With HSE06, we obtain for Hf4CdGaN2 (P-6m2) (remark: doubtful: it includes the strain energy of another functional's geometry) an enthalpy of formation of -1.13 eV per atom.
Calculations on WCo4Ga3 (P4/mmm) with PET-OMat-S (machine-learned potential) yield an enthalpy of formation of -0.20 eV per atom.
With PBEsol, we obtain for Fe2AgMg3 (P4/mmm) an enthalpy of formation of 0.18 eV per atom.
With r2SCAN+D3(BJ)-ATM, we obtain for C16H12Te2 (P21) an enthalpy of formation of 0.02 eV per atom.
With PBEsol, we obtain for ordered Hf0.8Zr0.2S1.2Se0.8 (P3m1) (remark: doubtful: it includes the strain energy of another functional's geometry) an enthalpy of formation of -1.49 eV per atom.
With PBEsol, we obtain for In5GaP6 (P3m1) an enthalpy of formation of -0.21 eV per atom.
With PET-OMAD-S (machine-learned potential), we obtain for MgY2Ag (Ima2) (remark: doubtful: it relaxed to a cell whose proportions differ from the given one's by over 8%) an enthalpy of formation of -0.13 eV per atom.
Calculations on Y2Ga2Se (R-3m) with PBEsol yield an enthalpy of formation of -1.22 eV per atom.
With r2SCAN, we obtain for Hf4CB (I41md) an enthalpy of formation of -0.54 eV per atom.
Calculations on Pt2Cu3Au3 (P2/m) (P2/m ordering, 53% unlike pairs) with r2SCAN yield an enthalpy of formation of -0.04 eV per atom.
With MACE-MPA-0 (machine-learned potential), we obtain for ordered InP0.5As0.375Sb0.125 (P3m1) an enthalpy of formation of -0.21 eV per atom.
With MS0, we obtain for RuPt2Al4 (C2/m) (remark: doubtful: it includes the strain energy of another functional's geometry) an enthalpy of formation of -0.65 eV per atom.